Computed values

GGA-PBE predicts that the potassium zinc phosphide KZnP [P6$_3$/mmc, hexagonal] has a computed band gap of 0.84 eV.
r2SCAN+rVV10 predicts that BaLaPS [P4/nmm] has a volume per atom of 30.0 Å3/atom.
r²SCAN predicts that ThFeNi2Pt2 [Pmma] has a formation enthalpy of -0.67 eV atom⁻¹.
HSE gives the lutetium scandium fluoride LuScF$_6$ [I$\bar{4}$m2, tetragonal] a magnetization M of 0.00 μ_B/atom.
r2SCAN+U predicts that Cd2Mn3O8 [C2/m] (element: H) has an average binding energy E$_b$ of H in the voids of the host lattice of 0.91 eV atom⁻¹, a ΔV/V$_0$ on H insertion of 7.1 % and an incorporated H content x (atoms/f.u.) of 2.
r2SCAN+rVV10 gives stannite copper zinc silicon selenide a volume per atom of 20.8 Å3/atom.
r2SCAN+rVV10 predicts that Br2 O1 V2 [P$\bar{3}$m1, trigonal] has a volume per atom of 17.6 Å3/atom.
r²SCAN gives Ca5Ru9Si4 [R-3m] (no spin) a formation enthalpy of -0.28 eV atom⁻¹.